r2SCAN shifted to the HSE06 gap run on BaSrF4 (P4/mmm) finished: static refractive index n(0) = 1.48, ion-clamped dielectric constant = 2.20, index of refraction n for 589 nm light = 1.49, static electronic birefringence = 0.002, birefringence value (Δn) at λ = 589 nm = 0.002, Abbe number (νd) = 97
hybrid DFT (HSE06) run on KMnCl3·2H2O (No. 2) finished: calculated energy gap = 5.08 eV
r2SCAN+rVV10 run on C16H28Cl2Pt (No. 2) finished: nearest-neighbour bond length d(C–H) = 1.09 Å, nearest-neighbour bond length d(Pt–C) = 2.24 Å, nearest-neighbour bond length d(Pt–Cl) = 2.32 Å
DFT (r2SCAN) run on Ti3Rh4Zn (P4/mmm) (remark: elastically unstable) finished: mass density = 8.99 g/cm^3
DFT (r2SCAN) run on CuMg5 (No. 123) finished: Cu 3d orbital occupancy per atom = 9.9, band center ε_3d − EF of occupied Cu states = -3.25 eV
r2SCAN shifted to the HSE06 gap run on Hg3GeS2F6 (No. 12) finished: static refractive index n(0) = 1.98, ion-clamped dielectric constant = 3.92, index of refraction n for 589 nm light = 2.04, static electronic birefringence = 0.246, birefringence value (Δn) at λ = 589 nm = 0.279, Abbe number (νd) = 22
DFT (r2SCAN) run on Ba4PdAu (P4/mmm) finished: calculated Eg (with SOC) = 0.00 eV
DFT (r2SCAN) run on LaPuCd2Sb2O2 (P4mm) finished: separation of the two highest valence bands in the VBM spin channel = 0.00 eV
r2SCAN+U run on CrAlSc2O6 (No. 146) finished: relative change in magnetic moment per unit volumetric strain, (dM/M)/(dV/V) = 0.16, K = 197 GPa
r2SCAN with spin–orbit coupling run on calcium scandium oxide (No. 63) finished: VB spin splitting = 0.00 meV, VB spin-splitting coefficient α = 0.00 eV Å, spin splitting ΔCB = 0.00 meV, conduction-band spin-splitting constant α = 0.00 eV Å
DFT (r2SCAN) run on Ru5Nb2B2Sb (No. 127) finished: bare Drude plasma energy = 2.71 eV, unscreened plasma energy (minimum over polarisation directions) = 1.17 eV, energy of the lowest plasmon mode = 23.94 eV, solar-weighted absorptance of an optically thick sample = 45 %, luminous transmittance of a 10 nm thick film = 14 %, width of the hyperbolic region = 0.32 eV
r2SCAN with spin–orbit coupling run on RbGeCl2F (No. 11) finished: VB spin splitting = 0.00 meV, VB spin-splitting coefficient α = 0.00 eV Å, spin splitting ΔCB = 0.00 meV, conduction-band spin-splitting constant α = 0.00 eV Å
DFT (r2SCAN) run on CaZn3C4O12 (No. 155) finished: bulk modulus divided by modulus of rigidity = 3.54, longitudinal sound velocity = 6.60 km s⁻¹, vt = 2.99 km s⁻¹, vm = 3.37 km s⁻¹, θD = 462 K, minimum lattice thermal conductivity = 1.5 W/(m·K)
DFT (r2SCAN) run on InAu3Ba3 (No. 12) finished: nearest-neighbour bond length d(Au–In) = 2.79 Å, nearest-neighbour Au–Au distance = 3.00 Å, nearest-neighbour bond length d(Ba–Au) = 3.37 Å
r2SCAN+U shifted to the HSE06 gap run on AlNi4Li5O10 (No. 1) finished: calculated absorption onset relative to the band gap = 0.25 eV, direct-transition absorption onset at α = 10 × 10⁴ cm⁻¹ = 2.65 eV, 589 nm absorption coefficient due to k-conserving transitions = 0.00 per μm, theoretical maximum power conversion efficiency of a 0.5 μm thick solar cell from direct absorption = 11.4 %
DFT (r2SCAN) run on Ir2La2Si2B (No. 12) finished: formation energy = -1.01 eV/atom